Calculated properties

Calculations on NiCoLi [P-3m1] with r2SCAN yield a formation energy of 0.1 eV atom⁻¹.